Computed values

When CsTaF6 (space group R-3m) is calculated with HSE, the photon energy at which the absorption coefficient reaches 10 μm⁻¹ is 8.876 eV, the optical reflectance for 589 nm light is 3.149 %, the refractive index at a wavelength of 589 nm is 1.431, the k at 589 nm is 0.000, the refractive index at a wavelength of 193 nm is 1.545 and the k at 193 nm is 0.000.

When In2SSe2 (space group No. 109) (2 GPa) is calculated with MN12-SX, the photon energy at which the absorption coefficient reaches 10 μm⁻¹ is 3.184 eV, the optical reflectance for 589 nm light is 19.80 %, the refractive index at a wavelength of 589 nm is 2.601, the k at 589 nm is 0.069, the refractive index at a wavelength of 193 nm is 1.996 and the k at 193 nm is 2.131.